We ran WC on Ti8LiPtCu2 in #12 (remark: doubtful: it includes the strain energy of another functional's geometry) and found that its enthalpy of mixing ΔH_mix from the Cmmm end members Ti4LiCu and Ti4PtCu is -0.079 meV per atom.